1. clean β-Si3N4(0001) surface, C atom (bonded to O and Co, and to N of the surface; one of 2 alike) of intact adsorbed CoCp(CO)2, at a coverage of 0.67/nm²: r2SCAN ΔSCF on r2SCAN+rVV10 geometries (remark: not checked against measurements; the surface is metastable, as it has a lower form) initial-state part of the C 1s shift (relative to C bonded to O and Co in gaseous CoCp(CO)2) 1.67 eV
2. α-cristobalite SiO2(101) with 4.9 single silanols per nm², C atom (bonded to H, 2 C and La; one of 12 alike) of intact adsorbed La(iPrCp)3, coverage 0.61 per nm²: r2SCAN ΔSCF on r2SCAN+rVV10 geometries (remark: not checked against measurements) initial-state part of the C 1s shift (relative to C bonded to H, 2 C and La in gaseous La(iPrCp)3, a mean over 12 such atoms) 0.17 eV